Simulation summary

transition-state theory on r2SCAN+rVV10 gives the reaction In-O + NH3 → In-NH2 + H-O of one molecule with one In-O bond in vitreous InGaZnO4 (at one 2.27 Å bond picked for a low product, with the attacked In bonded to 5 O, and the leaving O to 1 Ga, 2 Zn and 1 In at angles of 90°, 95° and 118° to the bond) (remark: not checked against measurements; a learned potential made the glass; other bonds change too; the search is unsure in glasses with a metal; the attacked bond doesn't fully break; includes a lasting rearrangement of the glass; no tunnelling or back reaction) a common logarithm of the rate per bond in s⁻¹ at sorption equilibrium with 1 bar of gas at 400 °C of -8.1 and a common logarithm of the rate per bond in s⁻¹ at sorption equilibrium with 1 bar of gas at 900 °C of -2.6. RPBE on r2SCAN geometries predicts that an Os dopant on a Ti site in Ti2CN in I41/amd (chemically ordered alloy) (remark: not checked against measurements) has a heat of solution of osmium (references: bulk Os and bulk Ti) of 4.39 eV. hybrid DFT (HSE06) gives an interstitial Mn atom in HZO in P-1 (chemically ordered alloy) a d_min(Mn–O), q = +4 of 1.81 Å, a d_min(Mn–O), q = +3 of 1.84 Å, a d_min(Mn–O), q = +2 of 1.89 Å, a d_min(Mn–O), q = +1 of 2.03 Å, a d_min(Mn–O), q = 0 of 2.03 Å and a d_min(Mn–O), q = -1 of 2.04 Å. r2SCAN+rVV10 on rev-vdW-DF2 geometries predicts that an ordered monolayer of the sulfonic acid C6H6O3S (R-SO3H → RSO3* + H*, R = phenyl, H* on a surface anion) on unpassivated (010) face of β-Ga2O3 (remark: this kind of calculation missed its lab check) has a grafting density giving the lowest per-molecule energy (of 1.46, 2.91 and 4.37) of 1.46 molecules/nm². harmonic transition-state theory on RPBE//rev-vdW-DF2 predicts that N2H4* dissociation to 2 NH2* on the Ru(0001) surface covered with 9.8 CO per nm² (periodic surface cell of 1.02 square nanometres) has a log10 of the forward rate constant in s⁻¹ at 200 °C of 5.5, a log10 of the forward rate constant in s⁻¹ at 300 °C of 6.9, a log10 of the forward rate constant in s⁻¹ at 400 °C of 8.0 and a log10 kb (s⁻¹ per site, unit coverages) at 300 °C of -3.5. RPBE on r2SCAN geometries predicts that Zn migration by the vacancy mechanism in Ti2AlN in P63/mmc (on Al's site, paired with a vacancy of Al) (remark: the same calculation in r2SCAN missed its lab check) has an Ea for diffusion at constant cv of 0.72 eV. DFT (r2SCAN) gives the F-Si pair (F_O–Si_La) in hexagonal lanthana (charge +2, at a 6-fold site of O, Cs symmetry, local vibrational mode: the 4th highest of 4, mainly a stretch of O-Si) a fraction of the mode's kinetic energy localized on the defect's Si atom of 0.38, a fraction of the mode's kinetic energy on one O atom 1.68 Å from the defect Si atom of 0.21, a fraction of the mode's kinetic energy on an O atom 1.65 Å from the defect's Si (largest fraction among 3 such atoms) of 0.15, a KE(O)/KE(mode) for O at 1.65 Å from defect Si (2nd highest ratio of 3 such atoms) of 0.12, a fractional contribution to the mode's kinetic energy from the 3rd largest contributor of 3 oxygen atoms 1.65 Å from the defect's silicon of 0.12 and a tilt of the defect Si atom's oscillation direction away from the c-axis of 3 deg. r2SCAN ΔSCF on r2SCAN+rVV10 geometries predicts that an N atom (in Cl3H3N2W; bonded to H, N and W) of the adsorbed product of the step N-WCl4* + N2H4 → N-WCl3(NHNH2)* + HCl (earlier: WCl5 binds at N-H and loses Cl as HCl) on β-Si3N4(0001) slab terminated by 6.0 NH2 and 6.0 NH per square nanometer of surface (0.67 nm⁻² coverage) (remark: not checked against measurements; the product may have lower forms) has a N 1s XPS chemical shift referenced to the N atom bonded to N and 2 H in the free N2H4 molecule of -3.63 eV, an initial-state N 1s CLS vs. N with 2 H and one N as nearest neighbors in N2H4 vapor of -0.82 eV and a N 1s final-state shift vs. N with 2 H and one N as nearest neighbors in N2H4 vapor of -2.81 eV. PBEsol on HSE06 geometries gives the Al-vacancy pair (Al_Si–V_O) in zircon-type hafnium silicate (charge 0, spin 1/2, about Cs symmetry, nucleus: Hf with 7 O at 2.05 to 2.24 Å, 3.64 Å from the atom with the most spin) (remark: the isotropic part lacks core polarization) an isotropic hyperfine coupling constant of ¹⁷⁷Hf of 81.8 MHz and an axial part (A∥ − A_iso)/2 of the ¹⁷⁷Hf hyperfine tensor of 9.34 MHz. r2SCAN+rVV10//rev-vdW-DF2 predicts that the reaction SiCH3* + H* → CH4* + Si* on Si-terminated Mo5Si3(110) (remark: not checked against measurements) has a ΔEr (each adsorbed species calculated separately) of 0.96 eV. RPBE on rescaled r2SCAN geometries gives a freestanding [2-1-10]-oriented nanowire, 0.43 nm in diameter, of IrAl3 in P63/mmc (periodic Al3Ir cell of 4 atoms, current parallel to the wire, at 300 K) (remark: not checked against measurements; run without spin, though it may be magnetic) a ballistic conductance at E − EF = -0.2 eV of 1.01 G₀, a ballistic conductance at E − EF = -0.1 eV of 1.11 G₀, a ballistic conductance at E − EF = +0.1 eV of 1.96 G₀ and a ballistic conductance at E − EF = +0.2 eV of 1.88 G₀. DFT (PBEsol) gives Co35Al65 in amorphous form (melt-quench amorphous model, starting magnetic order ferromagnetic) (remark: a learned potential made the glass) a mean magnitude of the local magnetic moments of 0.00 Bohr magnetons and a maximum absolute atomic magnetic moment of 0.14 Bohr magnetons. HSE06 ΔSCF on r2SCAN+rVV10 geometries gives a surface Zr atom (bonded to 6 O, and to O of the adsorbate; 1.3 Å below the adsorbate-free surface's top heavy atom) beside intact adsorbed H2O2 on bare monoclinic ZrO2(-111) (coverage 0.75 per nm²) (remark: its lab check passed, but had no case like this; at best metastable, as a reacted form is lower; less sure for a transition metal in a compound) a ΔBE(Zr 3d5/2) vs. the substrate peak of 0.04 eV. DFT (LDA) predicts that monoclinic HfO2 (P21/c) alloyed with Sc and W at 12.5% and 6.25% of the metal sites, respectively (relaxed lattice parameters and positions (zero stress), one Hf26Sc4W2O64 SQS, no configurational averaging) has an orientationally averaged static dielectric constant, clamped cell of 18.6, a minimum principal static dielectric constant (clamped, constant strain) of 15.0, an intermediate principal low-frequency dielectric constant at constant strain, ionic plus electronic of 19.2 and a largest principal low-frequency dielectric constant, clamped (fixed strain) of 21.4. HSE06 on r2SCAN geometries gives an O atom (bonded to 4 Zn; 3.99 Å from the defect) at interstitial H (charge +1; as a hydroxyl; nearest metals Zn at 2.5 Å, Zn at 2.5 Å, Ga at 2.7 Å, Zn at 2.9 Å and Zn at 3.3 Å) in amorphous oxide of Ga and Zn in the atomic ratio 1:5 (remark: such values missed their lab check; a learned potential made the glass; the sign means little, as η is near 1) a ¹⁷O quadrupolar coupling constant C_Q of -1.33 MHz. ωB97M-V/SMD//B3LYP-D4 predicts that Ti silicate Ti-O scission by HF with H3O⁺ (aqueous, cluster model Ti(OSiH3)2(OH)-OSiH3) (via initial addition of the incoming ligand to the metal, 1 M etchant as a preformed complex, 3 added explicit waters) (remark: this method missed its lab check; includes the metal's uptake of water; the metal may hold too few waters; forms with a further bridge, which can be much lower, were left out) has a reactant-complex free energy at 25 °C, referenced to the free reactants of -14.5 kJ mol⁻¹, a first transition-state free energy with respect to infinitely separated reactants (titanium–fluorine bond formation and hydrogen transfer, 25 °C) of 6.5 kJ mol⁻¹, a relative free energy ΔG of IM1 at 25 °C (bond still intact, new ligand other than water at the metal centre, separated reactants taken as zero) of -24.3 kJ mol⁻¹, a Gibbs energy of the 2nd intermediate with respect to the infinitely separated reactants at 25 °C (bond retained, new group other than water coordinated to the metal) of -35.4 kJ mol⁻¹, a Gibbs energy ΔG of the Ti–O bond-breaking transition state TS3 at 25 °C referenced to infinitely separated reactants of 2.1 kJ mol⁻¹ and a ΔG(separated reactants → product complex) at 25 °C of -37.0 kJ mol⁻¹. HSE06-D3(BJ)//r2SCAN+rVV10 gives the reaction Ti* + 4 iPrOH(g) → Ti vacancy holding 4 H + Ti(OiPr)4(g) at a top Ti atom (originally bonded to 5 O) on bare (110) surface of rutile TiO2 (in-plane supercell area: 1.15 nm2) (remark: r2SCAN+rVV10 missed its lab check on which materials etch; sensitive to the slab's thickness) an energy of the overall reaction per atom removed of -0.81 eV. LDA on r2SCAN+rVV10 geometries gives a shorted capacitor of polar (Pca21) HfO2 (111) between Ru(0001) electrodes (6 cation planes thick, hcp Ru strained to fit the film, abrupt single-domain model, polarization counted from cubic fluorite, with 1/2 O removed for each outermost cation at its top interface, polarized toward the top interface) (remark: not checked against measurements) an n-type Schottky barrier shift at the top interface with respect to the stoichiometric case of -0.44 eV. r2SCAN+rVV10//rev-vdW-DF2 predicts that CH4 adsorbed on Al-terminated γ-TiAl(110) precovered with 10.2 CH3 per nm² (periodic surface cell of 1.37 square nanometres) (remark: the same calculation in rev-vdW-DF2 missed its lab check on clean surfaces; the surface itself rearranges; the layer rearranges into a lower form than its reference; may include a further rebuilding of the surface; the slab's lower magnetic state isn't used) has a surface binding energy of the adsorbate, Eb (negative if bound) of -0.11 eV and a change in adsorption energy relative to the clean surface (positive = weaker binding) of 0.00 eV. DFT (LDA) gives a cell of 16 SrO formula units in the NaCl structure with 8 Ba substituting for Sr (single stress-free SQS, space group P1, pseudocubic axes a ≤ b ≤ c, single-domain response at 0 K and constant strain) (remark: the same calculation in r2SCAN+rVV10 missed its lab check; a very soft mode makes the permittivity uncertain along one axis; the cell is polar, so this may be a frozen ferroelectric's response) a lowest principal static k-value of 45.2, a second-largest eigenvalue of the total (electronic + ionic) dielectric tensor of 57.5 and a highest principal value of the static permittivity tensor of 87.9. r2SCAN+rVV10 on rescaled rev-vdW-DF2 geometries gives outward diffusion of N at the Si-terminated MnP-type RhSi(011) surface (lattice axes b < a < c, N coverage 5.1 nm⁻² (4 atoms per cell), most weakly bound adatom moved from its most stable site up to 2.15 Å deep to its most stable surface site, other adatoms remaining on the surface) (remark: not checked against measurements; the saddle leads to a state with another adatom moved) an energy barrier for the entire pathway, neglecting zero-point vibrational energy of 1.16 eV. DFT (r2SCAN) predicts that an In atom (bonded to 5 O and 1 H; to 6 O without the defect; 1.91 Å from the defect) at an O vacancy holding one H (charge -1; as H on metal; the missing O was bonded to 3 In; nearest metals In at 1.8 Å, In at 2.0 Å, In at 3.0 Å, In at 3.5 Å and Zn at 3.5 Å) in amorphous In-Zn oxide (In:Zn = 2:1) (remark: not checked against measurements; a learned potential made the glass; it may ionize in a larger cell; metals trap two of the electrons, and in HSE06 such forms are almost never as stable as charge +1; includes a lasting rearrangement of the glass; without the cell's charged background, about 0.2 eV higher per unit of positive charge; with the core hole its sign may differ) has an initial-state In 1s core-level shift (CLS) from the mean In binding energy in the defect-free film of 0.35 eV and an In 1s BE shift (initial state only, same atom, defective minus pristine) of 0.43 eV. optB88-vdW//rev-vdW-DF2 predicts that Ir(C2H4)2 adsorbed on the Ir(100) surface (remark: the same calculation in rev-vdW-DF2 missed its lab check; a bond is so stretched that an adsorbate may be little more than its pieces) has a formation energy E_f with respect to solid iridium and gaseous CH4 and H2 of 2.17 eV. DFT (r2SCAN) gives boron arsenide in F-43m ([100] tensile test under a steady hydrostatic tensile preload of 2 GPa, otherwise free to deform, stress and strain zeroed after preloading) a H(ε = 30%) − H(ε = 0) in tension of 797.4 meV atom⁻¹, a H(ε = 32.5%) − H(ε = 0) in tension of 903.7 meV atom⁻¹, a H(ε = 35%) − H(ε = 0) in tension of 1009.8 meV atom⁻¹ and a H(ε = 37.5%) − H(ε = 0) in tension of 1114.3 meV atom⁻¹.